Calculated properties

compound, case, method, Al-N bond length in the transition state (breaking bond) [angstrom], "imaginary frequency of the transition state (magnitude, rigid slab) [cm⁻¹]", net adsorbate charge at the transition state from Bader analysis [e], ZPE correction to the forward barrier [eV]
the reaction AlH3(N(CH3)3)* → AlH3* + N(CH3)3* on Al/Co-terminated CoAl(110) precovered with 14.3 Al per nm², 0.91 nm² cell, rev-vdW-DF2, 3.32, 73, -1.05, -0.08
Al(iPr-amd)(C2H5)2* → Al(C2H5)2* + iPr-amd* on NiAl(100) (Al-terminated), "iPr-amd: N,N'-diisopropylacetamidinate", rev-vdW-DF2, 3.07, 95, -3.02, -0.04
reaction Al(Me-amd)I2* → AlI2* + Me-amd* on Al/Cu-terminated θ-CuAl2(101), "Me-amd: N,N'-dimethylacetamidinate", rev-vdW-DF2, 2.69, 110, -0.60, -0.03
the reaction Al(N(CH3)2)2(iPr-amd)* → Al(N(CH3)2)2* + iPr-amd* on Al-terminated Ni2Al3(10-11), "iPr-amd: N,N'-diisopropylacetamidinate", rev-vdW-DF2, 2.64, 79, -1.61, -0.05
reaction Al(N(CH3)2)(iPr-amd)* → Al(iPr-amd)* + N(CH3)2* on Al/Cu-terminated η2-CuAl(001) (axes b < c < a), "iPr-amd: N,N'-diisopropylacetamidinate", rev-vdW-DF2, 3.26, 81, -0.04, -0.07